DFT results

When a (110) film of Pd2AuBi (~9 Å thick) is calculated with HSE06 hybrid DFT (remark: doubtful), the density of states within about 0.2 eV of the Fermi level is 0.354 states/eV per atom.
When HfPdAgIn(110) (F-43m, no. 216) (t_film = 9.3 Å) is calculated with r2SCAN+rVV10, the density of states within about 0.2 eV of the Fermi level is 0.629 states/eV per atom.
When the (110) surface of Ta5W (P4/mmm) (4.6 Å film) is calculated with DFT (PBEsol) (remark: doubtful), the density of states within about 0.2 eV of the Fermi level is 1.293 states/eV per atom.
We ran HSEsol on YCo2Ga2(100) (I4/mmm, no. 139) (t_film = 8.0 Å) and found that its density of states within about 0.2 eV of the Fermi level is 0.532 states/eV per atom.
When a (100) film of V4Rh5 (thickness ≈ 8 Å, indexed as {110} in the underlying cubic cell, Ru substituted for the outermost Rh) is calculated with r2SCAN meta-GGA, the density of states within about 0.2 eV of the Fermi level is 0.921 states/eV per atom.
We ran DFT (PBEsol) on SrNiAs2 (Cmcm, no. 63) (remark: doubtful) and found that its density of states within about 0.2 eV of the Fermi level is 0.321 states/eV per atom.
We ran HSE06 hybrid DFT on the (100) surface of SrCd2Ge2 (I4/mmm) (6.7 Å film) and found that its density of states within about 0.2 eV of the Fermi level is 0.351 states/eV per atom.
We ran r2SCAN meta-GGA on the (100) surface of CuSn2 (Pnma) (5.3 Å film) (remark: doubtful) and found that its density of states within about 0.2 eV of the Fermi level is 0.531 states/eV per atom.
When Ta3Mo(010) (Immm, no. 71) (t_film = 9.2 Å) is calculated with TASK, the density of states within about 0.2 eV of the Fermi level is 0.896 states/eV per atom.
When TiAl2 (Pmmn, no. 59) is calculated with DFT-LDA, the density of states within about 0.2 eV of the Fermi level is 0.725 states/eV per atom.
We ran r2SCAN meta-GGA on RuIrCu (P4/nmm) and found that its density of states within about 0.2 eV of the Fermi level is 0.697 states/eV per atom.
We ran r2SCAN meta-GGA on FeAuSb4(110) (P2/m, no. 10) (t_film = 9.4 Å) and found that its density of states within about 0.2 eV of the Fermi level is 0.365 states/eV per atom.
We ran r2SCAN+D3(BJ)-ATM on Ag2Cu7(11-20) (P-31m, no. 162) (t_film = 6.8 Å) (remark: doubtful) and found that its density of states within about 0.2 eV of the Fermi level is 0.348 states/eV per atom.
We ran SOGGA on LuAgSn(10-10) (P6_3mc, no. 186) (t_film = 8.0 Å) and found that its density of states within about 0.2 eV of the Fermi level is 0.606 states/eV per atom.
We ran GAM on a (110) film of CaZnIn4 (around 13 Å in thickness, indices relative to the ordered structure's axes, outermost Ca exchanged for Sr) (remark: doubtful) and found that its density of states within about 0.2 eV of the Fermi level is 0.458 states/eV per atom.
When Ti2Mo3Si4(100) (P2_1/c, no. 14) (t_film = 12.3 Å) is calculated with DFT (PBEsol), the density of states within about 0.2 eV of the Fermi level is 0.735 states/eV per atom.
We ran DFT (PBEsol) on CaIn2Ga2 (I4/mmm, no. 139) and found that its density of states within about 0.2 eV of the Fermi level is 0.286 states/eV per atom.
We ran r2SCAN+SOC on Sc3AuAl2(110) (P4/mmm, no. 123) (t_film = 4.8 Å) and found that its density of states within about 0.2 eV of the Fermi level is 1.037 states/eV per atom.
We ran r2SCAN meta-GGA on In2AlSb3(010) (Cmc2_1, no. 36) (t_film = 9.1 Å) (remark: doubtful) and found that its density of states within about 0.2 eV of the Fermi level is 0.381 states/eV per atom.
We ran r2SCAN meta-GGA on the (110) surface of MgHfPtPd (F-43m) (9.1 Å film) (remark: doubtful) and found that its density of states within about 0.2 eV of the Fermi level is 0.601 states/eV per atom.
We ran DFT-LDA on rock-salt ScSe(110) (t_film = 15.3 Å) and found that its density of states within about 0.2 eV of the Fermi level is 0.704 states/eV per atom.
When Ir3Ni(11-20) (P-6m2, no. 187) (t_film = 4.0 Å) is calculated with DFT (PBEsol), the density of states within about 0.2 eV of the Fermi level is 1.882 states/eV per atom.
When InAu2Sb(11-20) (P-6m2, no. 187) (t_film = 6.5 Å) is calculated with r2SCAN meta-GGA (remark: doubtful), the density of states within about 0.2 eV of the Fermi level is 0.499 states/eV per atom.
We ran vdW-DF3-opt2 on ZrTiTe3 (P21/m) and found that its density of states within about 0.2 eV of the Fermi level is 0.620 states/eV per atom.